Simulation summary

GLLB-SC predicts that ordered Hg<sub>0.25</sub>Cd<sub>0.75</sub>S<sub>0.75</sub>Se<sub>0.25</sub> (space group P3m1) has a harmonic average of the effective mass of holes over crystal directions of 0.312 m_0.